With DFT-r2SCAN, we obtain for the Sc-Mg-Cu compound ScMg5Cu3 in C222 a computed band gap of 0.0 eV.

With r²SCAN+rVV10, we obtain for Pb2SiO4 in C2 a formation energy of -2.0 eV/atom. When Pb2SiO4 (phase not stated) is measured, the formation enthalpy is -329.3 kcal/mol (298 K).

With r²SCAN+U, we obtain for PbMn2O4 in Ama2 a formation energy of -1.8 eV/atom.

Calculations on schiavinatoite (NbBO4) with DFT-r2SCAN yield a bulk modulus of 279 GPa.

Calculations on CsFeSnS4 (cesium iron tin sulfide) in Cm with r²SCAN linear response, mean field yield a mean-field Néel temperature by linear response of 1043 K.

Calculations on Ba2AlSb2 in Ibam with the learned potential PET-MAD, at its own relaxed structure and not DFT's yield a volume, as a learned potential alone relaxes it of 36.47 Å³ per atom, a formation energy, as a learned potential alone relaxes it of -0.978 eV per atom and an energy above rivals, as a learned potential alone relaxes it of 107 meV per atom.

Calculations on ZrSiO4 in I41/amd with DD-r²SCANH with spin-orbit coupling yield a computed band gap of 7.8 eV. Experimentally, ZrSiO4 (I41/amd) has a band gap of 6.5 eV (body-centred tetragonal, approximate).

With DFT-r2SCAN, we obtain for PbMgC2O6 in R-3c a density of 5.01 g/cm³ and a cohesive energy of 5.53 eV/atom.

Calculations on Ca2FeTaO6 in P21/c with r²SCAN+U yield a magnetic moment of 0.0 μB/atom.

With a study of an altermagnet's splitting in HSE06 (with r²SCAN+U's k-mesh correction), we obtain for beta-MnO2 in P42/mnm (remark: from a coarse k-mesh) a mean altermagnetic splitting in HSE06 of 0.099 eV.

Calculations on SrEu2Cl6 (strontium europium chloride) in P-3 with DFT-r2SCAN yield a largest atomic moment of 6.90 μB, a magnetisation of 0.70 T and a lead of parallel spins over the best other order of 1 meV per magnetic atom.

With DFT-r2SCAN, we obtain for LiScSe2 (lithium scandium selenide) in I-42d a density of 3.29 g/cm³, an energy above competing phases of 192 meV/atom and a cohesive energy of 4.30 eV/atom.

With r²SCAN0, we obtain for elpasolite AlKCs2F6 a formation energy of -3.5 eV/atom.

With DFT-r2SCAN, we obtain for Zr5GeSb3 in P63/mcm a density of 7.78 g/cm³, a cohesive energy of 5.33 eV/atom and a states at Fermi level of 0.49 per eV per atom.

With r²SCAN+rVV10, we obtain for KBa2GdSe4 (potassium barium gadolinium selenide) in Cmcm a computed band gap of 2.4 eV.

With PBE0, we obtain for BeCO3 in Cc a volume of 11 Å³/atom.